According to PBEsol, a neutral Ga-site vacancy (V_Ga) (site 2 of 4) in InGa7P8 in Amm2 (32-atom supercell) has a mean outward relaxation of the nearest neighbours around the defect of -0.092 Å and a maximum displacement of a host atom from its unrelaxed position of 0.236 Å.
At the r2SCAN level, a neutral Ag-on-Mg antisite in MgAg2SiS4 in I-42m (32-atom cell) shows a mean outward relaxation of the nearest neighbours around the defect of 0.026 Å and a maximum displacement of a host atom from its unrelaxed position of 0.028 Å.
At the HSE06 level, a neutral Te-site vacancy (V_Te) (3-fold site) in Ba2NiTe4O10Cl2 in P-1 (38-atom supercell) shows a mean outward relaxation of the nearest neighbours around the defect of 0.363 Å and a maximum displacement of a host atom from its unrelaxed position of 1.048 Å.
According to r2SCAN, a neutral N-site vacancy (V_N) (next to 3 Si and 1 Sn) in SnGe2Si3N8 in R3m (28-atom supercell) has a mean outward relaxation of the nearest neighbours around the defect of -0.034 Å and a maximum displacement of a host atom from its unrelaxed position of 0.369 Å.
According to PBEsol, a neutral Co-site vacancy (V_Co) in Mn2CoPtNi2Al2 in P-4m2 (32-atom supercell) has a mean outward relaxation of the nearest neighbours around the defect of -0.021 Å and a maximum displacement of a host atom from its unrelaxed position of 0.080 Å.
At the r2SCAN level, a neutral Si-site vacancy (V_Si) in AuSiAs in P1 (36-atom supercell) shows a mean outward relaxation of the nearest neighbours around the defect of -0.324 Å and a maximum displacement of a host atom from its unrelaxed position of 0.974 Å.
At the r2SCAN level, a neutral As-site vacancy (V_As) (next to 4 Ga) in Ga5Al3N6As2 in P3m1 (48-atom supercell) shows a mean outward relaxation of the nearest neighbours around the defect of -0.397 Å and a maximum displacement of a host atom from its unrelaxed position of 0.433 Å.
According to r2SCAN, a neutral Co-on-Pt antisite in Ca2CoPtN in P4/mmm (30-atom cell) (remark: doubtful) has a mean outward relaxation of the nearest neighbours around the defect of 0.050 Å and a maximum displacement of a host atom from its unrelaxed position of 0.068 Å.
At the r2SCAN level, a neutral Ge vacancy in LaZrNi2Ge2 in P-3m1 (24-atom cell) shows a mean outward relaxation of the nearest neighbours around the defect of 0.093 Å and a maximum displacement of a host atom from its unrelaxed position of 0.363 Å.
At the r2SCAN level, a neutral Fe antisite on the Sn site (Fe_Sn) in FePd9Sn2 in P4/mmm (24-atom supercell) shows a mean outward relaxation of the nearest neighbours around the defect of -0.035 Å and a maximum displacement of a host atom from its unrelaxed position of 0.057 Å.
At the r2SCAN+D3(BJ) level, a neutral Se-site vacancy (V_Se) (next to 2 Al and 1 P) in AlPSe3 in C2/m (30-atom supercell) shows a mean outward relaxation of the nearest neighbours around the defect of 0.128 Å and a maximum displacement of a host atom from its unrelaxed position of 0.522 Å.
At the r2SCAN level, a neutral Ga-site vacancy (V_Ga) in Ta5GaB2 in Fmmm (32-atom supercell) shows a mean outward relaxation of the nearest neighbours around the defect of -0.035 Å and a maximum displacement of a host atom from its unrelaxed position of 0.083 Å.
According to r2SCAN, a neutral Pt-site vacancy (V_Pt) (8-fold site) in Ca2TaPt3Ge4 in P-4m2 (30-atom supercell) has a mean outward relaxation of the nearest neighbours around the defect of -0.023 Å and a maximum displacement of a host atom from its unrelaxed position of 0.056 Å.
At the HSE06 level, a neutral K antisite on the Cs site (K_Cs) in CsK2InCl6 in R3 (40-atom supercell) shows a mean outward relaxation of the nearest neighbours around the defect of -0.145 Å and a maximum displacement of a host atom from its unrelaxed position of 0.201 Å.
At the r2SCAN level, a neutral Si-site vacancy (V_Si) in BeNi2Si in P4/mmm (32-atom supercell) shows a mean outward relaxation of the nearest neighbours around the defect of -0.015 Å and a maximum displacement of a host atom from its unrelaxed position of 0.072 Å.
According to r2SCAN, a neutral Sn-on-Cu antisite (site 2 of 6) in NiCu11Sn4 in Pmm2 (32-atom cell) has a mean outward relaxation of the nearest neighbours around the defect of 0.083 Å and a maximum displacement of a host atom from its unrelaxed position of 0.217 Å.